Calculated properties

Co5Ni2Rh in Pmmn, #59 by r²SCAN+SOC -> magnetic anisotropy constant K 0.26 MJ/m³, magnetic anisotropy ΔE 0.021 meV per magnetic atom, anisotropy field Ba 0.43 T, magnetic hardness parameter κ 0.38, theoretical (BH)_max 374 kJ/m³
ScIrGa in Pnma, #62, 193Ir Mössbauer spectroscopy by r²SCAN -> Ir Mössbauer ΔEQ 4.35 mm/s, EFG Vzz (Ir) 26.8 ×10²¹ V/m², electric field gradient asymmetry η at the iridium nucleus 0.57
Sr2AuZn7 in P-4m2, #115 by r²SCAN -> EFG Vzz (Au) 10.8 ×10²¹ V/m², electric field gradient asymmetry η at the gold nucleus 0.00
wurtzite MnSe by r²SCAN -> root-mean-square displacement of manganese along the c axis at 298 K 0.139 Å, root-mean-square displacement of manganese perpendicular to the c axis at 298 K 0.133 Å, root-mean-square displacement of selenium along the c axis at 298 K 0.128 Å, root-mean-square displacement of selenium perpendicular to the c axis at 298 K 0.125 Å